Computed values

With PW6B95-D3(BJ)//ωB97X-D3(BJ), we obtain for the pre-abstraction complex for PtCl2(CO)2 + GeH3 → PtCl(CO)2 + GeH3Cl (gas phase) (doublet spin state) (remark: not checked against measurements; strong spin-orbit coupling is left out) a ΔH(298 K) relative to separated reactants of -41.2 kJ mol⁻¹. With r²SCAN+rVV10//rev-vdW-DF2, we obtain for Ni(dmap)2 adsorbed on Al/Ni-terminated NiAl(110) precovered with 4.9 Al(CH3) per nm² (1.64 nm² cell, dmap: 1-dimethylamino-2-propoxide) (remark: the same calculation in rev-vdW-DF2 missed its lab check on clean surfaces; the layer rearranges into a higher form than its reference, and a lower one may exist; an adsorbed state may be short-lived) an adsorption energy ΔE_ads (exothermic negative) of -1.30 eV and a change in adsorbate binding energy from the clean surface (positive = weakened, negative = strengthened) of 1.19 eV.